Simulation summary

Ta2NbVO10 in Amm2, Ti substituting for Ta (site 1 of 2), 1 in 4 by PBEsol => substitution energy 1.81 eV
tetragonal Bi2CuO4 in I4/mmm, In_{Cu} center, 1-in-5 replacement by PBEsol => substitution energy -1.04 eV
monoclinic W3MoS5Te3 in Pm, Cl_{S} center (site 4 of 5), 1-in-10 replacement by r²SCAN+D3(BJ)-ATM => substitution energy 1.18 eV
orthorhombic BaUO4 in Pbcm, Sr_{Ba} center, 1-in-4 replacement by HSE06 => substitution energy 0.14 eV